{"compound": "In3Ga2P5", "space_group": "Imm2", "method": "DFT-HSE06", "formation energy from the elements [eV atom⁻¹]": -0.39}
{"compound": "Ir4YBiO12", "space_group": "C2/m", "method": "DFT-r2SCAN", "formation energy from the elements [eV atom⁻¹]": -1.30}